{"formula": "β-Si₃N₄(0001) covered with NH₂ (6.0 nm⁻²) and NH (6.0 nm⁻²)", "case": "band of the skeletal bend at C bonded to O and Ru (mixed with the skeletal bend at Ru bonded to six C and N; 2 modes per cell) at the reacting site after the step Ru(dmbd)(CO)3 → Ru(dmbd)(CO)2* + CO (dmbd = 2,3-dimethylbutadiene), in-plane cell area of 1.5 nm²", "xc": "r2SCAN+rVV10", "remark": "the product may have lower forms; less sure, as it couples to atoms that were held", "assigned motion's contribution to the vibrational band [%]": 24}
{"formula": "amorphous SiO₂ with a surface OH density of 4.1 nm⁻²", "case": "band of the wag of CH2 bonded to C and N (mixed with the umbrella of CH3 bonded to C; 2 modes per cell) at the reacting site before the step (O)2Hf(NEtMe)2* + H2O → (O)2Hf(NEtMe)(OH)* + HNEtMe (earlier: Hf(NEtMe)4 binds at O-H and loses NEtMe as HNEtMe, then the grafted group loses NEtMe as HNEtMe to another O-H), in-plane cell area of 1.5 nm²", "xc": "r2SCAN+rVV10", "remark": "one small patch, and a learned potential made the glass", "assigned motion's contribution to the vibrational band [%]": 56}
{"formula": "hydroxylated (1̄11) surface of monoclinic HfO₂ with 2.3 terminal OH/nm² and 2.3 bridging OH/nm²", "case": "band of the rock of CH3 bonded to C (mixed with the twist of CH2 bonded to C and Ga; bend of OH bonded to Ga and Hf; 4 modes per cell) at the reacting site after the step O-H* + GaEt3 → O-GaEt2* + C2H6, in-plane cell area of 1.3 nm²", "xc": "r2SCAN+rVV10", "remark": "the product may have lower forms", "assigned motion's contribution to the vibrational band [%]": 43}